First-principles data

Task: estimate the LDA result for substitutional germanium on the aluminum site (site 2 of 4) in Al₇P₃As₄ (C2, No. 5) (1 in 14) (remark: doubtful).
Answer: net spin moment of the cell 0.000 μB and largest spin moment on one atom 0.000 μB

Task: estimate the PBE result for substitutional indium on the silicon site in willemite-II Si₃N₄ (1 in 12) (remark: doubtful).
Answer: net spin moment of the cell 0.006 μB and largest spin moment on one atom 0.000 μB

Q: What does PBEsol give for a neutral gallium-site vacancy (site 3 of 3) in ordered Ga₁.₅Al₀.₅O₃ (R3, No. 146) (40-atom cell)?
A: The net spin moment of the cell is 3 μB and the largest spin moment on one atom is 0.373 μB.

Q: What does PBEsol give for a neutral aluminum-site vacancy in AlGaSc₂O₆ (R3, No. 146) (40-atom cell)?
A: The net spin moment of the cell is 3 μB and the largest spin moment on one atom is 0.353 μB.

Q: What does PBEsol give for a neutral aluminum-site vacancy (4-fold site) in Al₂CS (R3m, No. 160) (under -2% of biaxial strain in the (0001) plane (on the ordered crystal's own axes), 28-atom cell) (remark: doubtful: the moment doesn't fit the electron count, so bands are partly filled on this k-mesh)?
A: The net spin moment of the cell is 0.899 μB and the largest spin moment on one atom is 0.223 μB.

Q: What does AM05 give for substitutional barium on the yttrium site (site 1 of 2) in NbTaY₂O₈ (C2, No. 5) (1 in 4)?
A: The net spin moment of the cell is 0.936 μB and the largest spin moment on one atom is 0.144 μB.

Q: What does PBEsol+D3(BJ) give for substitutional nitrogen on the oxygen site (next to 3 Al and 1 Ga) in β-AlGaO₃ (5.56% N)?
A: The net spin moment of the cell is 1 μB and the largest spin moment on one atom is 0.532 μB.

Q: What does PBE give for substitutional germanium on the manganese site (site 2 of 2) in NbMn₃Li₂O₈ (C2/m, No. 12) (1 in 6)?
A: The net spin moment of the cell is 11 μB and the largest spin moment on one atom is 3.540 μB.

Task: estimate the PBEsol result for substitutional arsenic on the oxygen site (site 3 of 3) in Mn₂Na₁₄O₉ (P3̄, No. 147) (1 in 9).
Answer: net spin moment of the cell 8.938 μB and largest spin moment on one atom 3.709 μB

Task: estimate the PBE result for substitutional carbon on the nitrogen site (site 4 of 4) in ordered In₀.₂₅Ga₀.₇₅N (Pc, No. 7) (12.5% C) (remark: doubtful).
Answer: net spin moment of the cell 0.454 μB and largest spin moment on one atom 0.105 μB

Task: estimate the PBEsol result for substitutional potassium on the barium site (12-fold site) in Nb₂SrBa₃O₉ (P3̄m1, No. 164) (1 in 6) (remark: doubtful: the moment doesn't fit the electron count, so bands are partly filled on this k-mesh).
Answer: net spin moment of the cell 0.680 μB and largest spin moment on one atom 0.107 μB

Q: What does PBEsol+D3 give for a neutral As vacancy (site 2 of 2) in Al4PAs2Sb (Pm) (32-atom cell) (remark: doubtful)?
A: The net spin moment of the cell is 0.489 μB and the largest spin moment on one atom is 0.101 μB.

Q: What does PBEsol+D3(BJ) give for a neutral gallium-site vacancy (next to 1 Ga and 3 S) in ordered GaSe₀.₅S₀.₅ (P6̄m2, No. 187) (32-atom cell) (remark: doubtful)?
A: The net spin moment of the cell is 0.125 μB and the largest spin moment on one atom is 0.019 μB.

Task: estimate the r²SCAN result for a neutral hafnium-site vacancy in PtSnHfSe₆ (P3m1, No. 156) (36-atom cell) (remark: doubtful: the moment doesn't fit the electron count, so bands are partly filled on this k-mesh).
Answer: net spin moment of the cell 0.656 μB and largest spin moment on one atom 0.082 μB

Q: What does PBEsol give for substitutional copper on the magnesium site (site 3 of 3) in ordered Mg₀.₅Zn₀.₅O (Pm, No. 6) (1 in 6)?
A: The net spin moment of the cell is 0.997 μB and the largest spin moment on one atom is 0.573 μB.

Task: estimate the PBE result for substitutional arsenic on the sulfur site in Na₂BaS₂ (P3̄m1, No. 164) (1 in 12).
Answer: net spin moment of the cell 1 μB and largest spin moment on one atom 0.617 μB

Task: estimate the PBE result for a neutral Ga vacancy (site 1 of 2) in InGa2Al3N6 (P3m1) (36-atom cell) (remark: doubtful: the moment doesn't fit the electron count, so bands are partly filled on this k-mesh).
Answer: net spin moment of the cell 2.039 μB and largest spin moment on one atom 0.686 μB

Task: estimate the PBE+D3(BJ) result for a neutral aluminum-site vacancy in 2H-AlN (36-atom cell).
Answer: net spin moment of the cell 3 μB and largest spin moment on one atom 0.219 μB

Task: estimate the PW91 result for a neutral oxygen-site vacancy in NiO (R3̄m, No. 166) (28-atom cell).
Answer: net spin moment of the cell 0.000 μB and largest spin moment on one atom 1.352 μB

Task: estimate the revPBE result for substitutional tellurium on the bromine site in LiBr (I4/mmm, No. 139) (under +2% of biaxial strain in the (001) plane, 1 in 16).
Answer: net spin moment of the cell 1 μB and largest spin moment on one atom 0.658 μB

Q: What does PBE give for substitutional tantalum on the titanium site in n = 2 Ruddlesden–Popper Ti₂Sr₃O₇ (1 in 4) (remark: doubtful)?
A: The net spin moment of the cell is 0.342 μB and the largest spin moment on one atom is 0.202 μB.

Task: estimate the PBEsol result for substitutional lithium on the zinc site in AlGaZnO₄ (Imma, No. 74) (1 in 4) (remark: doubtful).
Answer: net spin moment of the cell 0.985 μB

Task: estimate the r²SCAN result for a neutral tin-site vacancy in SnMg₂GeO₆ (R3, No. 146) (40-atom cell).
Answer: net spin moment of the cell 4 μB and largest spin moment on one atom 0.622 μB

Q: What does WC give for Ag substituting for Sr in rock-salt SrO (Fm-3m) (25% Ag) (remark: doubtful)?
A: The net spin moment of the cell is 0.168 μB and the largest spin moment on one atom is 0.050 μB.